DFT results

Ta_Hf–N_O pair at the (100) 180° domain wall in Pca2₁ HfO2, tetragonal component reversed, polar layers kept in register, charge 0, sites (0, 0, 0) and (0.25, -0.25, 0.25) in fractional coordinates of the non-polar parent cell, O site coordination 3, 51 Å² of wall for each defect, switching path with O crossing the cation plane; HSE06 on r2SCAN+rVV10 geometries (remark: not checked against measurements; the wall slides freely from some places); maximum cumulative energy rise as the domain wall passes the defect, easier direction: 0.287 eV; overall energy barrier for the domain wall to pass the defect, harder direction: 0.358 eV
bare Ru(0001), C atom (in CH3; bonded to 3 H, and to 3 Ru of the surface; one of 3 alike) of the adsorbed product of the step AlMe2* → AlMe* + Me* (earlier: AlMe3 monomer dissociates at its bond to Me), coverage 0.99 per nm²; r2SCAN on r2SCAN+rVV10 geometries (remark: one Me had left the Al atom beforehand, which the equation doesn't show; the product may have lower forms); ground-state QTAIM charge of C: -0.41 e; Bader charge on C in the core-hole state, including the charge of the hole: -1.19 e; Bader electrons gained by the adsorbate upon core-hole creation (overestimates the charge transfer): 0.72; max–min spread in initial-state C 1s chemical shifts among like atoms: 0.07 eV